Simulation summary

| Compound | Space group | System | Theory | Result |
|---|---|---|---|---|
| SnV2O7 | Pa-3, No. 205 | - | DFT-r2SCAN | theoretical density 3.27 g/cc; E_compound − E_competing phases -2 meV per atom; cohesive energy 5.54 eV atom⁻¹ |
| Fe7Co12Si5 | C2/m, No. 12 | single copper impurity atom | DFT-r2SCAN | copper heat of solution -0.19 eV; Cu solution enthalpy at saturation -0.19 eV; change in crystal volume on incorporating a single copper impurity -3.5 Å3; heat of solution at saturation minus that from the element 0.00 eV |